Computed values

Calculations on P replacing S in Be$_{2}$SSe (P$\bar{4}$m2) (1 in 16) with DFT (r2SCAN) yield a net spin moment of the cell of 1 μB and a largest spin moment on one atom of 0.295 μB.
With DFT-LDA, we obtain for Ba$_{2}$Sr$_{2}$P$_{2}$O (I4/mmm) a lowest optical phonon at the zone centre (negative if imaginary) of 43.91 cm⁻¹.
Calculations on Hg replacing In (10-fold site) in BaRh$_{2}$In$_{9}$ (P6/mmm) (1 in 18) with DFT (r2SCAN) yield a density of states within about 0.4 eV of the Fermi level of 0.244 states/eV per atom.
With DFT-LDA, we obtain for a neutral Pd-on-Si antisite defect (Pd(Si)) in tetragonal BaPdGeSi2 (I4mm) (45-atom supercell) a density of states within about 0.4 eV of the Fermi level of 0.356 states/eV per atom.